{"compound": "MgGeTi₂O₆", "space_group": "R3, no. 146", "method": "GGA-PBEsol", "highest zone-centre vibration of the computed cell [cm⁻¹]": 695.3, "hole mass (harmonic mean over directions) [m_e]": 5.048}
{"compound": "cubic barium metatitanate", "method": "GGA-PBEsol", "highest zone-centre vibration of the computed cell [cm⁻¹]": 737.6}
{"compound": "Zn₃Hg₂CdSe₃Te₃", "space_group": "P31m, no. 157", "method": "r²SCAN", "highest zone-centre vibration of the computed cell [cm⁻¹]": 190.7, "energy of mixing from HgZnSeTe and CdZnSeTe in the P3m1 structure [meV/atom]": 0.323}
{"compound": "RbSbO₃", "space_group": "Pm3̄m, no. 221", "method": "SevenNet-0 (machine-learned potential)", "highest zone-centre vibration of the computed cell [cm⁻¹]": 724.2}
{"compound": "zinc-blende ZnS", "space_group": "F-43m", "method": "LDA", "highest zone-centre vibration of the computed cell [cm⁻¹]": 334.8}
{"compound": "WMo₂O₉", "space_group": "P3̄m1, no. 164", "method": "GGA-PBEsol", "highest zone-centre vibration of the computed cell [cm⁻¹]": 1010}
{"compound": "GaAlTeSe", "system": "ultrathin sheet", "method": "r²SCAN", "highest zone-centre vibration of the computed cell [cm⁻¹]": 392.6}
{"compound": "BaSrZrSnO6", "space_group": "I4/mmm", "method": "rigid-ion Morse (force field)", "highest zone-centre vibration of the computed cell [cm⁻¹]": 954.6}
{"compound": "Sn₂ZrHfO₈", "space_group": "Pmm2, no. 25", "method": "MACE-MPA-0 (machine-learned potential)", "highest zone-centre vibration of the computed cell [cm⁻¹]": 868.7}
{"compound": "Pb2SeS", "space_group": "P4/mmm", "method": "MACE-MPA-0 (machine-learned potential)", "highest zone-centre vibration of the computed cell [cm⁻¹]": 94.21}
{"compound": "AlBP₂", "space_group": "P4̄m2, no. 115", "method": "PBEsol+D3", "highest zone-centre vibration of the computed cell [cm⁻¹]": 684.9}
{"compound": "BiBaO₂Cl", "space_group": "Cmcm, no. 63", "method": "GGA-PBEsol", "highest zone-centre vibration of the computed cell [cm⁻¹]": 547.9}
{"compound": "stannic sulfide (SnS₂)", "space_group": "P4₂/nmc, no. 137", "method": "PBE+D3(BJ)", "highest zone-centre vibration of the computed cell [cm⁻¹]": 374.1}
{"compound": "ordered InAs₀.₇₅Sb₀.₂₅", "space_group": "I4̄2m, no. 121", "method": "GGA-PBEsol", "highest zone-centre vibration of the computed cell [cm⁻¹]": 214.0}
{"compound": "GaAl₃In₂As₆", "space_group": "C2, no. 5", "method": "PET-MAD-S 1.6 (machine-learned potential)", "highest zone-centre vibration of the computed cell [cm⁻¹]": 366.3, "energy of mixing from InGa2As3 and InAl2As3 in the I-4m2 structure [meV/atom]": 0.834}
{"compound": "Al2PAs", "space_group": "P-4m2", "method": "SevenNet-l3i5 (machine-learned potential)", "highest zone-centre vibration of the computed cell [cm⁻¹]": 400.1}